| Crystal | System | Functional | Remark | Result |
|---|---|---|---|---|
| free-standing ZrO<sub>2</sub> slab (parent phase: polar orthorhombic Pca21, orientation: (100), cation layers: 6) | polar axis c, 1×2 cell, bare, doped with 2 Gd for Zr and 1 O vacancy per 51 Å² cell, dopants in the middle layers | r2SCAN+rVV10 | not checked against measurements; the doped film is only metastable | solution energy relative to bixbyite Gd<sub>2</sub>O<sub>3</sub> and monoclinic ZrO<sub>2</sub> 0.669 eV per Gd; doping-induced change in vacuum-level offset (absolute value) 0.33 eV |
| substrate-free HfO<sub>2</sub> film 6 cation layers thick, cut parallel to the (001) plane of the monoclinic P21/c crystal | 2×1 cell, bare, doped with 2 Gd for Hf and 1 O vacancy per 53 Å² cell, dopants in the middle layers | PBEsol on r2SCAN+rVV10 geometries | not checked against measurements; the doped film is only metastable | solution energy relative to bixbyite Gd<sub>2</sub>O<sub>3</sub> and monoclinic HfO<sub>2</sub> 0.790 eV per Gd; doping-induced change in vacuum-level offset (absolute value) 0.46 eV |